Calculated properties

The reaction Ge-H* + MoO2Cl2 → Ge-MoO2Cl* + HCl on H-capped germanium (100)-(2×1) surface, one H on each atom of the dimers (1.28 nm² cell, gas at 10 Pa) was studied in transition-state theory on rev-vdW-DF2//r2SCAN+rVV10 (remark: this method missed its lab check on sticking probabilities; with estimated vibrations), where its log10 of the surface reaction rate constant relative to the adsorbed state, k in s⁻¹, T = 250 °C equals 3.2. Within transition-state theory on rev-vdW-DF2//r2SCAN+rVV10, the reaction Co(CO)3(NO) → Co(CO)3* + NO* at a full inhibitor layer of (dimethylamino)trimethylsilane (bound by SiMe3(NMe2) → SiC5H14N* + ½ H2; 1.9 per nm²) on bare (0001) face of ruthenium (1.57 nm² cell, gas at 10 Pa) (remark: not checked against measurements; from a constrained structure, not a true saddle; the inhibitors move aside, over an unknown barrier; the rate leaves out the wait in a deeper state, so may be far too fast; the top may be a constrained point on the way into the layer; with estimated vibrations) is found to have a log10 of the surface reaction rate constant relative to the adsorbed state, k in s⁻¹, T = 250 °C of 3.0. Within transition-state theory on optB88-vdW//r2SCAN+rVV10, the reaction Ta(NMe2)5 → C10H29N5Ta* + H* (by C-H scission; Ta(NMe2)5 = pentakis(dimethylamido)tantalum) at a full inhibitor layer of aniline (bound by aniline → C6H6N* + ½ H2; 5.4 per nm²), less one molecule per cell, on bare (111) face of copper (1.48 nm² cell, gas at 10 Pa) (remark: not checked against measurements; from a constrained structure, not a true saddle; with estimated vibrations) is found to have a log10 of the surface reaction rate constant relative to the adsorbed state, k in s⁻¹, T = 250 °C of -19.6. Within transition-state theory on rev-vdW-DF2//r2SCAN+rVV10, the reaction [C2H3O2]* + HfCpCl3 → Cl* + [C2H3O2]Hf(C5H5)Cl2* (HfCpCl3 = trichloro(cyclopentadienyl)hafnium) at a full inhibitor layer of acetic acid (bound by AcOH + OH* → C2H3O2* + H2O; 6.7 per nm²), less one molecule per cell, on a-HfO2 slab with 6.7 surface OH per nm² (1.19 nm² cell, gas at 10 Pa) (remark: not checked against measurements; an unconfirmed saddle; one patch of a glass that a learned potential made; other bonds change too; with estimated vibrations) is found to have a log10 of the surface reaction rate constant relative to the adsorbed state, k in s⁻¹, T = 250 °C of 0.5. The reaction [C6H5N]H* + SiH3(NiPr2) → [C6H5N]SiH3* + HNiPr2 (SiH3(NiPr2) = (diisopropylamino)silane) at a full inhibitor layer of aniline (bound by aniline → C6H6N* + ½ H2; 2.7 per nm²) on bare (110) face of tungsten (1.48 nm² cell, gas at 10 Pa) was studied in transition-state theory on optB88-vdW//r2SCAN+rVV10 (remark: not checked against measurements; an unconfirmed saddle; other bonds change too; the true top may be higher; with estimated vibrations), where its log10 of the surface reaction rate constant relative to the adsorbed state, k in s⁻¹, T = 250 °C equals 6.4. The reaction MoO2Cl2 → MoO2Cl* + Cl* at a full inhibitor layer of 3-hexyne (bound by hexyne + H* → C6H11*; 2.8 per nm²) on wurtzite CoO(0001) with 5.7 bridging OH per nm² (a model of cobalt's native oxide) (1.40 nm² cell, gas at 10 Pa) was studied in transition-state theory on optB88-vdW//r2SCAN+rVV10 (remark: not checked against measurements; from a constrained structure, not a true saddle; the top may be a constrained point on the way into the layer; this method nearly closes the oxide's gap; with estimated vibrations), where its log10 of the surface reaction rate constant relative to the adsorbed state, k in s⁻¹, T = 400 °C equals 1.7. The reaction Y(MeCp)3 → Y(MeCp)2* + MeCp* (Y(MeCp)3 = tris(methylcyclopentadienyl)yttrium) at a full inhibitor layer of butanethiol (bound by BuSH → C4H9S* + ½ H2; 5.6 per nm²), less one molecule per cell, on bare (100) face of TiN (1.78 nm² cell, gas at 10 Pa) was studied in transition-state theory on optB88-vdW//r2SCAN+rVV10 (remark: not checked against measurements; a surface atom is drawn up, over an unknown barrier; from a constrained structure, not a true saddle; its electronic state is in doubt; the reference layer relaxed to a lower form; with estimated vibrations), where its log10 of the surface reaction rate constant relative to the adsorbed state, k in s⁻¹, T = 250 °C equals -61.8. The reaction O-H* + Ru(tmm)(CO)3 → O-Ru(CO)3(tmm·H)* (Ru(tmm)(CO)3 = tricarbonyl(trimethylenemethane)ruthenium) at a full inhibitor layer of (dimethylamino)trimethylsilane (bound by SiMe3(NMe2) + H* → SiC3H9* + C2H7N; 3.4 per nm²), less one molecule per cell, on Si(100)-(2×1) surface with one OH and one H per dimer and all OH groups aligned on one side of the row (1.18 nm² cell, gas at 10 Pa) was studied in transition-state theory on rev-vdW-DF2//r2SCAN+rVV10 (remark: not checked against measurements; with estimated vibrations), where its log10 of the surface reaction rate constant relative to the adsorbed state, k in s⁻¹, T = 250 °C equals -2.9. The reaction O-[C3H9Si]* + Ir(MeCp)(chd) → O-Ir(chd)* + [C3H9Si]MeCp (Ir(MeCp)(chd) = (1,3-cyclohexadiene)(methylcyclopentadienyl)iridium) at a full inhibitor layer of (dimethylamino)trimethylsilane (bound by SiMe3(NMe2) + H* → SiC3H9* + C2H7N; 0.7 per nm²) on methylated a-SiO2 representing SiOCH, with surface densities of 2.8 nm⁻² for Si-CH3 and 1.4 nm⁻² for OH (1.45 nm² cell, gas at 10 Pa) was studied in transition-state theory on ωB97M-V//r2SCAN+rVV10 (remark: not checked against measurements; a higher saddle may lie on the way; one patch of a glass that a learned potential made; the slab may have a lower form; with estimated vibrations), where its log10 of the surface reaction rate constant relative to the adsorbed state, k in s⁻¹, T = 250 °C equals -20.3. Within transition-state theory on HSE06-D3(BJ)//r2SCAN+rVV10, the reaction [C6H5O]* + Ru(EtCp)2 → EtCp* + [C6H5O]Ru(EtCp) (Ru(EtCp)2 = bis(ethylcyclopentadienyl)ruthenium) at a full inhibitor layer of phenol (bound by phenol → C6H5O* + H*; 1.7 per nm²) on amorphous Si3N4, surface groups: 4.3 NH2/nm² + 4.3 NH/nm² (1.16 nm² cell, gas at 10 Pa) (remark: not checked against measurements; from a constrained structure, not a true saddle; its edge-sharing tetrahedra may be unusually reactive; one patch of a glass that a learned potential made; the slab has a lower form; with estimated vibrations) is found to have a log10 of the surface reaction rate constant relative to the adsorbed state, k in s⁻¹, T = 250 °C of -43.7. Within transition-state theory on rev-vdW-DF2//r2SCAN+rVV10, the reaction Hf(MeCp)2Me(OMe) → Hf(MeCp)2(OMe)* + Me* (Hf(MeCp)2Me(OMe) = methoxo(methyl)bis(methylcyclopentadienyl)hafnium) on bare (110) face of NiAl (0.92 nm² cell, gas at 10 Pa) (remark: this method missed its lab check on sticking probabilities; with estimated vibrations) is found to have a log10 of the surface reaction rate constant relative to the adsorbed state, k in s⁻¹, T = 250 °C of 1.0. The reaction PH2(tBu) → PH2* + tBu* (opening one of the surface's Si-Ge bonds; PH2(tBu) = (tert-butyl)phosphine) on 2×1 reconstruction of the Si0.5Ge0.5 (100) surface terminated with one hydrogen per dimerized atom (1.22 nm² cell, gas at 10 Pa) was studied in transition-state theory on HSE06-D3(BJ)//r2SCAN+rVV10 (remark: r2SCAN+rVV10 missed its lab check on sticking probabilities; a lower path may exist; one random arrangement of the alloy; with estimated vibrations), where its log10 of the surface reaction rate constant relative to the adsorbed state, k in s⁻¹, T = 250 °C equals -8.2. The reaction SiH3Cl → SiH3* + Cl* (with one of the surface's OH pulled off it and onto the Si in the product's settled form, so that the unit has no bond to the surface) on a-Al2O3 slab with 7.2 surface OH per nm² (1.11 nm² cell, gas at 10 Pa) was studied in transition-state theory on ωB97M-V//r2SCAN+rVV10 (remark: r2SCAN+rVV10 missed its lab check on sticking probabilities; a lower path may exist; includes a surface proton's move; one patch of a glass that a learned potential made; the slab has a lower form; with estimated vibrations), where its log10 of the surface reaction rate constant relative to the adsorbed state, k in s⁻¹, T = 250 °C equals 0.0. The reaction Hf(NMe2)4 → Hf(NMe2)3* + NMe2* (Hf(NMe2)4 = tetrakis(dimethylamido)hafnium) at a full inhibitor layer of ethanol (bound by EtOH → C2H5O* + ½ H2; 7.8 per nm²), less one molecule per cell, on clean c-TaN(100), distorted (1.54 nm² cell, gas at 10 Pa) was studied in transition-state theory on rev-vdW-DF2//r2SCAN+rVV10 (remark: not checked against measurements; a structure isn't fully relaxed; from a constrained structure, not a true saddle; its electronic state is in doubt; the ideal slab's distortion is peculiar to this cell; the inhibitors move aside, over an unknown barrier; with estimated vibrations), where its log10 of the surface reaction rate constant relative to the adsorbed state, k in s⁻¹, T = 250 °C equals -31.6. The reaction MoO2Cl2 → MoOCl2* + O* on Co(0001) at full monolayer H* coverage on fcc sites (0.84 nm² cell, gas at 10 Pa) was studied in transition-state theory on rev-vdW-DF2//r2SCAN+rVV10 (remark: this method missed its lab check on sticking probabilities; another reaction may be faster; from a constrained structure, not a true saddle; with estimated vibrations), where its log10 of the surface reaction rate constant relative to the adsorbed state, k in s⁻¹, T = 250 °C equals -12.5.